Calculated properties

According to HSE06 on r2SCAN geometries, an O atom (neighbours Ga at 1.96 Å (which has 5 O), In at 2.10 Å (6 O), In at 2.27 Å (5 O), In at 2.37 Å (4 O); 2.84 Å from the defect) at an O vacancy (charge +1; the missing O was bonded to 2 In and 1 Ga; nearest metals In at 2.0 Å, Ga at 3.1 Å, In at 3.1 Å, Ga at 3.2 Å and Ga at 3.2 Å) in amorphous In-Ga oxide (In:Ga = 1:1) (remark: a learned potential made the glass; this form is never the stable one in HSE06) has a s-orbital spin population in the atom's PAW sphere of 0.008 electrons and a p-projected spin density integrated over the atomic PAW sphere of 0.046 electrons.
According to LAK on r2SCAN geometries, an In atom (neighbours O at 2.04, 2.09, 2.10, 2.18 and 2.26 Å; nearest metal In at 3.13 Å; 4.93 Å from the defect) at an O vacancy (charge +1; the missing O was bonded to 2 Ga and 1 Zn; nearest metals Ga at 1.8 Å, Ga at 2.0 Å, Zn at 2.5 Å, Zn at 3.1 Å and In at 3.3 Å) in amorphous InGaZnO4 quenched at 270 K/ps (remark: a learned potential made the glass; this form is never the stable one in HSE06) has a s-orbital spin population in the atom's PAW sphere of 0.002 electrons, a p-projected spin density integrated over the atomic PAW sphere of 0.002 electrons and a d spin density integrated over the atom's PAW sphere of 0.001 electrons.